Simulation summary

tetragonal Ca2Pd5InAl2 (P4/mbm, no. 127) by r2SCAN meta-GGA → Ca-site V_zz 2.75 ×10²¹ V/m², EFG asymmetry parameter η at the Ca site 0.85, abs(C_Q) for Ca 2.72 MHz, highest NQR transition frequency for Ca 0.538 MHz, In-site V_zz 4.39 ×10²¹ V/m², EFG asymmetry parameter η at the In site 0.00